Computed values

r2SCAN run on NiBe16Si16As32 [P1], temperature: 1000, phases: crystal finished: mean atomic volume of the crystalline phase from first-principles MD at 1000 K = 19.21 A^3/atom